{"formula": "Sr2Pd2Al", "sg": "Fdd2", "xc": "DFT-r2SCAN", "resistivity ρ at 300 K [uOhm cm]": 76.0}